Computed values

At the ωB97M-V//ωB97X-D3(BJ) level, the gas-phase dissociation Hf(NMe2)(OEt)⁺ → Hf(OEt)⁺ + NMe2 (remark: not checked against measurements) shows a fragmentation energy at 0 K of 3.86 eV. At the harmonic transition-state theory on rev-vdW-DF2 level, the elementary step *BN → *B + *N on the Si-terminated (10-12) surface of NbSi2 (remark: this method missed its lab check on barriers; the surface itself rearranges) shows a log10 k_fwd (s⁻¹) at 200 °C of 3.4, a log10 k_fwd (s⁻¹) at 300 °C of 5.1, a log10 k_fwd (s⁻¹) at 400 °C of 6.3 and a log₁₀(k_−1/s⁻¹), reverse step, per site with θ = 1 for each reacting adsorbate, T = 300 °C of 4.4. According to HSE06, the polar Pca2₁ phase of ZrO2 with 12.5 cat.% Bi and compensating vacancies on 3.12% of O sites (stress-free, one quasi-random Zr28Bi4O62 cell, single domain, axis 1 the long one and 3 along the polarization as counted from fluorite) (remark: not checked against measurements; uncertain, as one strain is very soft) has a piezoelectric charge constant d33 of -2.3 pm/V, a piezoelectric charge constant d31 of -7.3 pm/V, a piezoelectric charge constant d32 of -2.8 pm/V, a piezoelectric charge constant d15 of -10.4 pm/V and a piezoelectric charge constant d24 of 7.6 pm/V. According to scalar-relativistic CCSD(T), an isolated neutral Mo–Rh atom pair (lowest electronic state found, relative to the separate atoms) (remark: not checked against measurements) has an interatomic potential energy U(r) at r = 0.45 Å of 3745.9 eV, an interatomic potential energy U(r) at r = 0.5 Å of 2726.4 eV, an interatomic potential energy U(r) at r = 0.6 Å of 1552.7 eV, an interatomic potential energy U(r) at r = 0.7 Å of 918.6 eV, an interatomic potential energy U(r) at r = 0.8 Å of 536.2 eV and an interatomic potential energy U(r) at r = 0.9 Å of 312.6 eV. According to transition-state theory on RPBE//r2SCAN+rVV10, the reaction Si3H8(g) + H* → SiH3* + Si2H6(g) (exchange with a surface group; the two bonds swap partners) at a surface Ge atom on H-covered Ge(111) (1.25 nm² cell) (remark: not checked against measurements) has a log10 of the reaction rate per free site in s⁻¹ from the gas at 1 Torr and 300 °C of -20.2, a log10 of the reaction rate per free site in s⁻¹ from the gas at 1 Torr and 400 °C of -16.9 and a log10 of the reaction rate per free site in s⁻¹ from the gas at 1 Torr and 500 °C of -14.5. According to GGA-PBEsol, the band of the antisymmetric N-H stretch of weakly hydrogen-bonded NH2 bonded to Si (2 modes per cell) at the reacting site before the step N-H* + SiMe2(NMe2)2 → N-SiMe2(NMe2)* + HNMe2 on NH2/NH-terminated β-Si3N4(0001) (6.0 NH2 nm⁻², 6.0 NH nm⁻²) (1.5 nm² cell) (remark: such values missed their lab check in r2SCAN+rVV10) has an intensity-weighted average harmonic wavenumber of 3509 cm-1. At the r²SCAN level, an O atom (neighbours Ga at 1.86 Å (which has 4 O), Zn at 2.00 Å (4 O), In at 2.23 Å (5 O); H at 2.20 Å; 2.2 Å from the defect) at interstitial H (charge 0; as H on metal; nearest metals Zn at 1.7 Å, Zn at 1.9 Å, In at 2.7 Å, Ga at 3.1 Å and In at 3.3 Å) in non-crystalline In–Ga–Zn oxide with [In]:[Ga]:[Zn] = 3:1:2 (remark: a learned potential made the glass; the structure isn't a minimum in HSE06; this form is never the stable one in HSE06) shows a s-orbital spin population in the atom's PAW sphere of 0.009 electrons and an atomic p spin population (PAW sphere) of 0.171 electrons. According to HSE06, Br on O's site in alpha-Ga2O3 (space group R-3c) (remark: this method missed its lab check) has a maximum stable charge state, q_max of 1 e and a lowest stable charge state of 0.00 e. According to rev-vdW-DF2, substitutional Ge at a top-layer Ni site of the Ni-terminated δ-Ni2Si(100) surface (axes b < a < c) (remark: this method missed its lab check on pure metals; the clean slab may be magnetic) has an energy to replace one nickel atom with germanium, using solid germanium and ferromagnetic solid nickel as reservoirs of -0.27 eV. According to RPBE//rev-vdW-DF2, the step in which adsorbed C2H2 and adsorbed O react to give adsorbed CHC and adsorbed OH on Mo(321) (remark: not checked against measurements) has a reaction energy with each species adsorbed separately of 0.47 eV. At the harmonic transition-state theory on rev-vdW-DF2 level, splitting of CH3CH* into co-products CH3* and CH* on the (10-11) face of ruthenium (remark: this method missed its lab check on barriers) shows a log10 k_fwd (s⁻¹) at 200 °C of 3.1, a log10 k_fwd (s⁻¹) at 300 °C of 4.8, a log10 k_fwd (s⁻¹) at 400 °C of 6.0 and a log₁₀(k_−1/s⁻¹), reverse step, per site with θ = 1 for each reacting adsorbate, T = 300 °C of -3.9. At the HSE06 level, interstitial H near the interface of amorphous SiO2 on amorphous InGaZnO4 (5.7 Å into the amorphous SiO2 from interface 1, bonded to 1 O at charge +1, bonded to 1 Si at charge -1) (remark: one site in one model; its depth differs with its charge) shows a net spin magnetic moment in charge state +1 of 0.00 Bohr magnetons, a nearest-neighbour distance of the H atom (H–O), q = +1 of 0.971 angstrom and a net atomic charge on the H atom from IAO population analysis, charge state +1 of 0.42 e. According to rev-vdW-DF2, Mo(C6H6)2(ads) → Mo(C6H6)(ads) + C6H6(ads) on Mo3Si(110) with Si termination (remark: this method missed its lab check; the path may rise further; only an estimate, as no saddle converged) has an activation energy (E_a) relative to the adsorbed reactant state of 2.25 eV and an apparent activation barrier, referenced to the gas-phase reactant of 1.27 eV. At the r2SCAN+rVV10//rev-vdW-DF2 level, the step in which adsorbed C2H4 and adsorbed O react to give adsorbed CH2CH and adsorbed OH on W(110) (remark: the same calculation in rev-vdW-DF2 missed its lab check) shows an E_a relative to separately adsorbed reactants of 1.56 eV. According to r2SCAN on r2SCAN+rVV10 geometries, 2H-WS2 (P63/mmc) substitutionally doped with chlorine to 5.7×10²⁰ cm⁻³ (1.56% of the sulfur sites) (bulk layered crystal, periodic array of neutral dopants, at the undoped r2SCAN+rVV10 lattice, no spin-orbit coupling) (remark: not checked against measurements) has an energy shift upon doping of the lowest majority-spin level of the split conduction band minimum of -0.148 eV, a spectral weight carried by the lowest component of the split majority-spin conduction band edge of 27 %, a doping-induced shift of the second-lowest majority-spin CBM sublevel of -0.057 eV and a spectral weight of the second-lowest level into which the conduction band edge splits (majority spin) of 58 %. According to optB88-vdW//r2SCAN+rVV10, a full inhibitor layer of hexafluoroacetylacetone (enol) (bound by Hhfac + OH* → C5HO2F6* + H2O) on amorphous Al2O3 with 7.2 OH per 100 Å² of surface (1.11 nm² cell, 2.7 molecules per nm²) (remark: r2SCAN+rVV10 missed its lab check on layers' densities and losses; one patch of a glass that a learned potential made; the slab has a lower form) has an average reaction energy per molecule of -0.75 eV and a re-adsorption reaction energy of the least strongly bound molecule of -0.08 eV. At the r2SCAN with semicore states level, an O atom (bonded to 4 In at 2.07 to 2.33 Å) in non-crystalline In–Ga–Zn oxide with [In]:[Ga]:[Zn] = 10:1:1 (defect-free, quenched sample 1) (remark: such values missed their lab check; a learned potential made the glass) shows a C_Q (e²qQ/h) of ¹⁷O of -2.46 MHz. According to harmonic transition-state theory on RPBE//rev-vdW-DF2, SiClF3(ads) → SiF3(ads) + Cl(ads) on Si-terminated PtSi(011) (axes b < a < c) (remark: the reactant is unbound in this method, so this means little) has a log10 k_fwd (s⁻¹) at 200 °C of 3.8, a log10 k_fwd (s⁻¹) at 300 °C of 5.2 and a log10 k_fwd (s⁻¹) at 400 °C of 6.2. According to HSE06 on r2SCAN+rVV10 geometries, antipolar orthorhombic (Pbca) HfO2 doped with 18.8 cat.% Ga, charge-compensated by oxygen vacancies on 4.69% of the O sites (stress-free, one quasi-random Hf26Ga6O61 cell) (remark: not checked against measurements) has a calculated bandgap (counting any defect levels) of 5.2 eV. At the ωB97M-V//PBE0-D3(BJ) level, the gas-phase reaction Mo(NEtMe)6 + NH3 → Mo(NH2)(NEtMe)5 + HNEtMe (remark: not checked against measurements) shows an enthalpy change of the reaction at 298 K of 1.0 kJ mol⁻¹, a G(products) − G(reactants) at 298 K and 1 bar of -15 kJ mol⁻¹, a G(products) − G(reactants) at 500 K and 1 bar of -26 kJ mol⁻¹ and a G(products) − G(reactants) at 700 K and 1 bar of -37 kJ mol⁻¹. According to one-shot HSE06 on r2SCAN+rVV10 orbitals and geometries, a vacuum-separated Hf0.5Zr0.5O2 (010) slab containing 6 cation planes and constructed from the non-centrosymmetric orthorhombic structure (space group Pca2_1) (polar axis c, Hf and Zr in alternate planes, with 1 × (O replaced by 2 Cl) on each face per 27 Å² cell) (remark: not checked against measurements; the k-mesh can miss a band edge) has an average bulk-based EA of the two surfaces of 3.84 eV. According to r²SCAN, a Si dangling-bond defect (nearest neighbors: two O, one Si) near the Si0.75Ge0.25(110)/SiO2 interface with the Si0.75Ge0.25 epitaxially strained to Si (1.4 Å into the amorphous SiO2 from interface 1, total charge 0, reaction: Si-H + H2O → Si-OH + H2) (remark: one path at one site in one model; the products have a lower arrangement; not checked against measurements) has a reverse reaction barrier of 1.73 eV and a reaction energy of -0.08 eV. According to r2SCAN-D4//PBE0-D3(BJ), the gas-phase reaction RhCp(CO)(PH3) → RhCp(PH3) + CO (remark: not checked against measurements; a species has a lower, rearranged form) has a bond-breaking enthalpy at 298 K of 260.8 kJ mol⁻¹. At the HSE06 level, a substitutional Hg impurity at the Hf site (Hg_Hf) in monoclinic HfO2 (net spin 1 μB at charge +1 and 0 μB at charge 0) (remark: such values missed their lab check) shows a FWHM at 0 K of the luminescence from electron capture by a centre of charge +1 of 0.45 eV.